- alpha-aluminum(III) oxide (R-3c, rhombohedral), carbon on the aluminum site adjacent to fluorine on the oxygen site (CAl–FO), charge +2, C1 symmetry, local vibrational mode: the highest of 3: r2SCAN fractional contribution of the defect's carbon atom to the kinetic energy of the mode 0.75, fractional contribution to the kinetic energy of the mode from one oxygen atom located 1.29 Å from the defect carbon 0.13, fractional contribution to the kinetic energy of the mode from one oxygen atom located 1.30 Å from the defect carbon 0.07, angle between the c axis and the displacement of the defect C atom 89 °
- diamond cubic elemental silicon (Fd-3m, cubic), substitutional arsenic dopant adjacent to an interstitial carbon atom (As_{Si}–C_{i}), charge -1, Cs symmetry, local vibrational mode: the highest of 2: r2SCAN fractional contribution of the defect's carbon atom to the kinetic energy of the mode 0.83, squared amplitude of the normalized mass-weighted eigenvector on a Si atom 1.81 Å from the defect C 0.09, squared amplitude of the normalized mass-weighted eigenvector on a Si atom 1.82 Å from the defect C 0.07, angle of the mode eigenvector to a ⟨110⟩ axis at the defect's carbon atom 8 °
- alpha-quartz SiO2 (P3221), F on O's site next to interstitial H, charge 0, C1 symmetry, local vibrational mode: the 4th highest of 4, a bend or wag of H across its bond to Si, in a phonon gap: r2SCAN fractional contribution of the defect's hydrogen atom to the kinetic energy of the mode 0.82, squared amplitude of the normalized mass-weighted eigenvector on a Si atom 1.44 Å from the defect H 0.09, angle between the c axis and the displacement of the defect H atom 69 °
- wurtzite gallium mononitride, beryllium on the gallium site adjacent to an interstitial hydrogen atom (Be_{Ga}–H_{i}), charge 0, C3v symmetry, local vibrational mode: the 4th highest of 5, in a phonon gap: r2SCAN fractional contribution of the defect's beryllium atom to the kinetic energy of the mode 0.32, fractional contribution to the kinetic energy of the mode from one nitrogen atom located 1.01 Å from the defect hydrogen 0.30, proportion of the vibrational mode's kinetic energy carried by an N neighbour 1.70 Å away from the Be of the defect (greater share of 2 such neighbours) 0.04, fraction of the mode's kinetic energy on an N atom 1.70 Å from the defect's Be (smaller fraction of 2 such atoms) 0.04, fractional contribution to the kinetic energy of the mode from one nitrogen atom located 1.71 Å from the defect beryllium 0.04, fractional contribution of the defect's hydrogen atom to the kinetic energy of the mode 0.02
- 4H-carborundum, silicon-on-carbon antisite defect adjacent to an interstitial oxygen atom (Si_{C}–O_{i}), 4H polytype, charge +2, C1 symmetry, local vibrational mode: the highest of 5, mostly of atoms other than the defect's O and Si, in a phonon gap: r2SCAN squared amplitude of the normalized mass-weighted eigenvector on a C atom 2.32 Å from the defect Si 0.38, E_kin(atom)/E_kin(mode) for one Si at 2.10 Å from the defect Si 0.11, fraction of the mode's kinetic energy on a nearby C atom 0.09, fractional contribution of the defect's silicon atom to the kinetic energy of the mode 0.07
- β-Si3N4 (P63/m), interstitial N, charge +2, Cs symmetry, local vibrational mode: the only one, mainly a stretch of N-N: r2SCAN fractional contribution of the defect's nitrogen atom to the kinetic energy of the mode 0.55, mode kinetic energy fraction on N at 1.17 Å from the defect's N 0.45, angle between the c axis and the displacement of the defect N atom 89 °
- monoclinic hafnium(IV) oxide (P21/c, monoclinic), phosphorus on the hafnium site (PHf), charge +1, C1 symmetry, local vibrational mode: the 4th highest of 4, mainly a stretch of O-P: r2SCAN (remark: may lie within the host's longitudinal optical band) fractional contribution to the kinetic energy of the mode from one oxygen atom located 1.59 Å from the defect phosphorus 0.58, fractional contribution of the defect's phosphorus atom to the kinetic energy of the mode 0.25, fractional contribution to the kinetic energy of the mode from one oxygen atom located 1.53 Å from the defect phosphorus 0.07